Q: What does HSE06 give for a substitutional Ge impurity at the Se site in orthorhombic diantimony triselenide (Wyckoff position 4c, coordinated by 3 Sb at an average distance of 2.87 Å)?
A: The distance from the Ge atom to its nearest neighbour, Se (charge +4) is 2.49 Å, the displacement of the Ge atom from the lattice site (charge +4) is 1.78 Å, the distance from the Ge atom to its nearest neighbour, Se (charge +2) is 2.41 Å, the displacement of the Ge atom from the lattice site (charge +2) is 0.58 Å, the distance from the Ge atom to its nearest neighbour, Se (charge 0) is 2.57 Å and the displacement of the Ge atom from the lattice site (charge 0) is 0.72 Å.